| Crystal | Case | Theory | Distance between Ge and its 4 nearest C neighbours [angstrom] | Spring constant along the Ge–C axis for each of the 4 nearest C atoms [eV/Å²] |
|---|---|---|---|---|
| 3C-SiC | Ge replacing Si (GeSi), zero net charge | r2SCAN | 1.96 | 10.6 |